SrAgO2 (space group No. 123) was studied in DFT (r2SCAN), where its near-Fermi-level density of states (DOS, window half-width ≈ 0.2 eV) equals 0.152 states/eV per atom, its mean carrier speed at the Fermi energy equals 8.434 10⁵ m/s, its ħω_p (directional average) equals 4.527 eV, its intraband plasma frequency ωp (E ∥ ab) equals 5.522 eV, its unscreened plasma frequency along c equals 0.692 eV and its direction-averaged ρλ equals 21.53 10⁻¹⁶ Ω m².